Calculations on TiCpCl3 adsorbed on Al-terminated Al3Ti(110) precovered with 17.1 Al per nm² (periodic surface cell of 1.4 square nanometres) with rev-vdW-DF2 yield a Bader charge on the adsorbate (net) of -0.86 e, an adsorption-induced work function change of -0.56 eV and a highest harmonic wavenumber of the adsorbate of 3161 cm⁻¹.
With rev-vdW-DF2, we obtain for Ni(CO)4 adsorbed on Ni-terminated δ-Ni2Si(100) (axes b < a < c) precovered with 2.9 N(CH3)2 per nm² (1.05 nm² cell) (remark: the layer rearranges into a higher form than its reference, and a lower one may exist; an adsorbed state may be short-lived; it may split as it lands) a Bader charge on the adsorbate (net) of -0.86 e, an adsorption-induced work function change of 0.83 eV and a highest harmonic wavenumber of the adsorbate of 2031 cm⁻¹.